r2SCAN+rVV10 gives orthorhombic SrMgSb$_{2}$ (space group Pnma) a mean Bader charge (Sr) of 1.41 e, a mean Bader charge (Mg) of 1.54 e and a mean Bader charge (Sb) of -1.48 e.

r2SCAN gives Sr2Cu3AgGa4 (space group P-4m2) an electrons per atom (filled shells, Cu 3d) of 9.7, a band centre from the Fermi level (filled shells, Cu 3d) of -3.13 eV, an electrons per atom (filled shells, Ag 4d) of 9.7, a band centre from the Fermi level (filled shells, Ag 4d) of -5.35 eV, an electrons per atom (filled shells, Ga 4s) of 1.4 and a band centre from the Fermi level (filled shells, Ga 4s) of -6.14 eV.